Crystal, Symmetry, Case, Method, Remark, Result
Fe5Co2Pt2Ni, P4mm, "(110) surface, 3.8 Å film", DFT (r2SCAN), -, mean density of states in a window of roughly ±0.2 eV centred on EF 0.743 states/eV per atom; spin polarization near EF -54.33 %; largest local magnetic moment (spin contribution) 3.437 Bohr magnetons
Ag₆Al (001) surface, C2/m, 18.8 Å thick film, hybrid DFT (HSE06), -, mean density of states in a window of roughly ±0.2 eV centred on EF 0.245 states/eV per atom
TiMn₂S₆, C2/m, -, DFT (LDA), -, mean density of states in a window of roughly ±0.2 eV centred on EF 0.379 states/eV per atom; spin polarization near EF -23.49 %; largest local magnetic moment (spin contribution) 2.656 Bohr magnetons
MgScNi (001) surface, Cmcm, 9.4 Å thick film, HSEsol, -, mean density of states in a window of roughly ±0.2 eV centred on EF 0.610 states/eV per atom
Pt₇Ag₄ (100) surface, C2/m, 8.9 Å thick film, DFT (LDA), -, mean density of states in a window of roughly ±0.2 eV centred on EF 0.938 states/eV per atom
TaNb₂Al (110) surface, P4/mmm, 11.9 Å thick film, r2SCAN+SOC, -, mean density of states in a window of roughly ±0.2 eV centred on EF 0.825 states/eV per atom
Fe₂CoPdNi₂, -, "(100)-cut slab, slab thickness of about 11 Å, indexed in the ordered cell, Ni atoms nearest the surface replaced with Au", hybrid DFT (HSE06), -, mean density of states in a window of roughly ±0.2 eV centred on EF 0.352 states/eV per atom; spin polarization near EF -40.14 %; largest local magnetic moment (spin contribution) 3.350 Bohr magnetons
TaVSi (100) surface, P4/nmm, 12.3 Å thick film, DFT (r2SCAN), -, mean density of states in a window of roughly ±0.2 eV centred on EF 0.676 states/eV per atom
SrPdAl₃, -, "(100)-cut slab, ≈13-Å-thick layer", mBEEF, doubtful, mean density of states in a window of roughly ±0.2 eV centred on EF 0.476 states/eV per atom
NbPd₈, -, "(100)-cut slab, thickness ≈ 8 Å, indexed as {110} in the underlying cubic cell, Ni substituted for the outermost Pd", DFT (r2SCAN), -, mean density of states in a window of roughly ±0.2 eV centred on EF 0.591 states/eV per atom; spin polarization near EF -25.98 %; largest local magnetic moment (spin contribution) 1.187 Bohr magnetons
Ba₂MgAu, P4/mmm, -, SCAN+rVV10, -, mean density of states in a window of roughly ±0.2 eV centred on EF 1.048 states/eV per atom
CaRh₂Al₂ (100) surface, P4/mbm, 3.7 Å thick film, WC, -, mean density of states in a window of roughly ±0.2 eV centred on EF 0.667 states/eV per atom
Sc8C2O, C2/m, "(110) surface, 11.2 Å film", DFT (LDA), -, mean density of states in a window of roughly ±0.2 eV centred on EF 1.265 states/eV per atom
Ru4Ni3, -, "(100) film, about 8 Å thick ({221} on the underlying cubic axes)", hybrid DFT (HSE06), -, mean density of states in a window of roughly ±0.2 eV centred on EF 0.873 states/eV per atom
YScSi, I4/mmm, -, LDA (VWN), -, mean density of states in a window of roughly ±0.2 eV centred on EF 1.339 states/eV per atom
ScTiO (110) surface, P4/nmm, 8.9 Å thick film, DFT-PBEsol, -, mean density of states in a window of roughly ±0.2 eV centred on EF 0.864 states/eV per atom
NbMoRuC (112̄0) surface, P6̄m2, 4.5 Å thick film, DFT-PBEsol, -, mean density of states in a window of roughly ±0.2 eV centred on EF 0.911 states/eV per atom
La2IrAg, R-3m, "(11-20) surface, 8.4 Å film", SG4, -, mean density of states in a window of roughly ±0.2 eV centred on EF 0.537 states/eV per atom
TaVB₄ (112̄0) surface, P6/mmm, 4.6 Å thick film, HSE12s, -, mean density of states in a window of roughly ±0.2 eV centred on EF 0.305 states/eV per atom
Fe₄Co₃PtNi₂ (010) surface, Amm2, 5.4 Å thick film, HISS, doubtful, mean density of states in a window of roughly ±0.2 eV centred on EF 0.138 states/eV per atom; spin polarization near EF 26.02 %
Sr₃Pd₂Ge₄ (001) surface, C2/m, 17.5 Å thick film, hybrid DFT (HSE06), -, mean density of states in a window of roughly ±0.2 eV centred on EF 0.283 states/eV per atom
Ti₂RhSi₂, C2/m, -, DFT (r2SCAN), -, mean density of states in a window of roughly ±0.2 eV centred on EF 0.642 states/eV per atom
LaPdGaAl₂ (010) surface, Imm2, 8.7 Å thick film, optB88-vdW, -, mean density of states in a window of roughly ±0.2 eV centred on EF 0.669 states/eV per atom
Sc₃Pd₂Cu, P4/mmm, -, optB86b-vdW, -, mean density of states in a window of roughly ±0.2 eV centred on EF 0.686 states/eV per atom
Ti₂NiAl₃ (101̄0) surface, P6₃/mmc, 4.4 Å thick film, DFT (r2SCAN), -, mean density of states in a window of roughly ±0.2 eV centred on EF 0.740 states/eV per atom; spin polarization near EF -9.68 %; largest local magnetic moment (spin contribution) 0.974 Bohr magnetons
Cu8Al, -, "(100) film, about 8 Å thick ({110} on the underlying cubic axes)", hybrid DFT (HSE06), doubtful, mean density of states in a window of roughly ±0.2 eV centred on EF 0.230 states/eV per atom
RbO₂ (010) surface, C2/c, 4.5 Å thick film, TASK, -, mean density of states in a window of roughly ±0.2 eV centred on EF 1.732 states/eV per atom
Ba₂LaO₃, -, "(001)-cut slab, slab thickness of about 12 Å, indexed in the ordered cell, Ba atoms nearest the surface replaced with Ca", BLYP, -, mean density of states in a window of roughly ±0.2 eV centred on EF 0.377 states/eV per atom
Y₄CoPd (010) surface, C2/c, 13.1 Å thick film, hybrid DFT (HSE06), -, mean density of states in a window of roughly ±0.2 eV centred on EF 0.882 states/eV per atom
PdCu₅ (100) surface, Cmmm, 5.5 Å thick film, DFT-PBEsol, -, mean density of states in a window of roughly ±0.2 eV centred on EF 0.305 states/eV per atom
AgAl₃ (110) surface, P4/nmm, 10.2 Å thick film, DFT (r2SCAN), -, mean density of states in a window of roughly ±0.2 eV centred on EF 0.430 states/eV per atom
PtAgCu₂, R3̄m, -, BEEF-vdW, -, mean density of states in a window of roughly ±0.2 eV centred on EF 0.340 states/eV per atom